Simulation summary

Q: What does PBE give for a Va_Ir⁰ center (14-fold site) in Mg₂Ir₄GaSb in No. 166 (32-atom cell) (remark: doubtful)?
A: The density of states N(E) averaged over approximately EF ± 0.4 eV is 0.319 states/eV per atom.

Q: What does GW (G0W0@PBE) give for Pb₂ZrTiO₆ in No. 99?
A: The calculated band gap is 3.61 eV.

Q: What does CHGNet 0.3.0 (machine-learned potential) give for a (100) slab of In₃P₂As in No. 44 (6.3 Å film)?
A: The E_surf is 0.19 J m-2.

Q: What does r2SCAN+rVV10 give for a Sᵢ⁰ center in SbSI in No. 62 (24-atom cell, from the pure elements) (remark: doubtful: it includes the strain energy of another functional's geometry)?
A: The ΔEf is 1.56 eV.

Q: What does LDA give for a Hᵢ⁰ center in ZrMoN₂ in No. 187 (32-atom cell)?
A: The density of states N(E) averaged over approximately EF ± 0.4 eV is 0.418 states/eV per atom.

Task: estimate the PBEsol result for a Va_Si⁰ center (4-fold site) in Si₄N₄SeO in No. 8 (30-atom cell) (remark: doubtful: the moment doesn't fit the electron count, so bands are partly filled on this k-mesh).
Answer: calculated maximum gap around the Fermi energy 3.517 eV and calculated gap between the highest occupied and lowest unoccupied levels 0.000 eV

Task: estimate the SevenNet-l3i5 (machine-learned potential) result for Co₂Ni₂CuPd₃ in No. 25.
Answer: volume 12.7 Å³/atom

Q: What does RPBE give for Na2Li4MnCl8 in I4/mmm?
A: The net magnetic moment μ is 0.33 μB per atom.